Within r²SCAN+rVV10 with HSE06 band edges, a niobium-for-vanadium substitution in alpha-vanadia (space group Pmmn) is found to have a number of unpaired electrons in the +3 charge state of 1, a number of unpaired electrons in the +2 charge state of 0.00 and a number of unpaired electrons in the 0 charge state of 0.00.

LaMoO4(100) (space group Cmcm) (terminated by a half layer of LaMoO4, with LaMoO4 beneath, from the bulk band edges) was studied in r²SCAN+U, where its conduction band minimum below the vacuum level equals 3.4 eV.

Within r²SCAN with HSE06 band edges, a magnesium-for-lanthanum substitution in La2O5Pd2 (space group P4_2/m) (under the most favorable growth conditions for the defect) (remark: further charges may be stable) is found to have a defect formation energy at mid-gap of 1.14 eV.

Within DFT-r2SCAN, AlBi3O6(110) (space group Cmc2_1) (O-terminated, with Bi, O and Al beneath, from the bulk band edges) is found to have a conduction band minimum below the vacuum level of 2.7 eV.

BIrLi(011) (space group Fddd) (terminated by a half layer of Li, with Ir beneath) was studied in DFT-r2SCAN, where its surface formation energy equals 1.7 J/m^2.

Within r²SCAN+rVV10, TiP2O6F2 (space group P-3) is found to have a distance between the nearest phosphorus and oxygen atoms of 1.51 angstrom, a distance between the nearest phosphorus and fluorine atoms of 1.54 angstrom and a distance between the nearest titanium and oxygen atoms of 1.93 angstrom.

Within DFT-r2SCAN, EuFe4P12 (space group Im-3) is found to have an E_f of -0.5 eV/atom.

AgCu2PS4(001) (space group I-42m) (terminated by a half layer of Cu, with 2 S beneath) was studied in DFT-r2SCAN, where its surface formation energy equals 0.4 J/m^2.

A dilute P solute in MnP-type nickel monosilicide (space group Pnma) was studied in DFT-r2SCAN (remark: it replaces Si; with a chemical potential of -0.31 eV for the replaced atom), where its E_sol relative to the pure solute element equals -0.16 eV.

Within r²SCAN+rVV10, BiIn3S6(10-1) (space group P2_1/m) (S-terminated, with S and In beneath) is found to have an E_CBM − ESS (lowest unoccupied surface state) of 0.24 eV and a mean in-plane tensile surface stress of 0.1 N/m.

Within r²SCAN+rVV10, Bi2O5Te (space group Aem2) is found to have an E_exf of 39.0 meV Å⁻², an exfoliation energy of 55 meV per atom, an ionization potential (IP) of the isolated layer of 5.70 eV and a χ (monolayer) of 2.41 eV.

Within r²SCAN+rVV10, bismuth-II(001) (Bi-terminated, with Bi beneath) is found to have a Bi surface-atom displacement along the outward normal, referenced to the slab center of -0.01 angstrom.

F8GeSr2(20-1) (space group C2/m) (F-terminated, with F and Sr beneath) was studied in DFT-r2SCAN, where its surface formation energy equals 0.4 J/m^2.

Within r²SCAN with HSE06 band edges, Er on Cd's site in CdBeSe2 (space group Pna21) (in the growth that favours it most) (remark: further charges may be stable) is found to have a defect formation energy at the valence band maximum (q = +1) of -0.39 eV and a defect formation energy at the valence band maximum (q = -1) of 5.33 eV.

Within DFT-r2SCAN, the (101) surface of TaNb2Ir (space group P42/mmc) (ending in 2 Nb over TaNb) is found to have an electron work function of 4.0 eV.

A lithium-for-magnesium substitution in forsterite (magnesium orthosilicate) (Wyckoff position 4a (0, 0, 0)) was studied in r²SCAN with HSE06 band edges (remark: further charges may be stable), where its trap level Et − Ev (−1/0) equals 1.87 eV and its trap depth Ec − Et (−1/0) equals 4.83 eV.

Within DD-RSH-CAM, an aluminum-for-beryllium substitution in BeSe2Zn (space group I-42d) is found to have a trap level Et − Ev (−1/+1) of 3.56 eV and a trap depth Ec − Et (−1/+1) of 0.48 eV.

A neutral vacancy on the titanium sublattice in TiV8 (space group C2/m) (Ti-rich growth conditions) was studied in DFT-r2SCAN, where its E_form equals 2.7 eV.

Within DFT-HSE06, C14H14Cl2N4Pb(102) (space group P2/c) (H-terminated, with H and CH2Cl beneath, from the bulk band edges) is found to have a VBM depth below vacuum of 6.1 eV.

Within DFT-r2SCAN, Cr3Rh(111) (space group Pm-3n) (terminated by a half layer of Rh, with 3 Cr beneath) is found to have an electron work function of 4.0 eV.

The complex formed by a fluorine-for-oxygen substitution and a hafnium-for-aluminum substitution in theta-aluminium oxide was studied in DFT-r2SCAN, where its trap level Et − Ev (0/+2) equals 3.97 eV, its trap level Et − Ev (−1/0) equals 4.49 eV and its trap level Et − Ev (−2/−1) equals 5.30 eV.

The (110) surface of Cs2TaCl6 (space group Fm-3m) (ending in 2 Cl over Cs2TaCl2) was studied in r²SCAN+rVV10, where its surface formation energy equals 0.2 J/m^2.

Within DFT-r2SCAN, a neutral vacancy on the tungsten sublattice in hexagonal tungsten disilicide (W-rich growth conditions) is found to have an energy of formation with atoms fixed at their unrelaxed positions of 2.53 eV and a change in total magnetic moment of 0.0 Bohr magnetons.

Si and Sn on each other's sites in P4SiSnZn2 (space group I-4) (charge: 0) was studied in DFT-r2SCAN, where its site-exchange energy for two neighboring atoms equals 0.18 eV.

A germanium-for-arsenic substitution in AsSbSe3 (space group Pnma) was studied in DFT-HSE06 (remark: further charges may be stable), where its trap level Et − Ev (−1/+1) equals 0.46 eV and its trap depth Ec − Et (−1/+1) equals 0.47 eV.

Within DFT-r2SCAN, the complex formed by an arsenic-for-silicon substitution and a magnesium-for-silicon substitution in α-quartz silicon dioxide (remark: As_Si–Mg_Si(-3) has rearranged away from the named sites; the host may rearrange around As_Si–Mg_Si(-3); As_Si–Mg_Si(-3) may not be converged) is found to have a trap level Et − Ev (−3/−1) of 5.51 eV.

Within r²SCAN+rVV10, PPtS4(110) (space group P-1) (S-terminated, with S and S beneath) is found to have a mean in-plane tensile surface stress of 0.0 N/m.

Within r²SCAN+rVV10 with HSE06 band edges, a nitrogen-for-antimony substitution in wurtzite aluminum antimonide is found to have a zero-phonon line (ZPL) for hole capture at q = -1 of 1.26 eV, a reorganization energy for hole capture by the q = -1 defect of 0.06 eV, a PL band maximum ħω_max for radiative capture of a VBM hole in charge state -1 of 1.20 eV and an emission FWHM at 300 K for hole capture in charge state -1 of 0.13 eV.

A random alloy of Cd0.5Zn0.5Se (space group P63mc) was studied in r²SCAN+rVV10, where its average cadmium–selenium nearest-neighbour (NN) separation equals 2.63 angstrom and its average zinc–selenium nearest-neighbour (NN) separation equals 2.46 angstrom.

Within DFT-r2SCAN, B3O9RbZn4(001) (space group P2/c) (terminated by a half layer of RbBO, with O beneath) is found to have a Rb surface-atom displacement along the outward normal, referenced to the slab center of -0.24 angstrom, a B surface-atom displacement along the outward normal, referenced to the slab center of -0.45 angstrom and an O surface-atom displacement along the outward normal, referenced to the slab center of -0.04 angstrom.

Cu5O13Sc5(211) (space group P1) (O-terminated, with 3 O beneath, from the bulk band edges) was studied in DFT-r2SCAN, where its conduction band minimum below the vacuum level equals 4.7 eV.

Interstitial oxygen diffusion in silicon carbide (4H, doubly negative) was studied in CCSD(T) embedded in RPA+ (remark: HSE06's own value at that k-point differs by 0.71 eV from that with the cell's usual sampling, so the defect's levels disperse or its state differs; The region's orbitals weren't clearly set apart from the rest in both structures, so the two regions may not be alike; this method missed its lab check), where its activation energy for migration in the (0 0 1) plane equals 3.04 eV.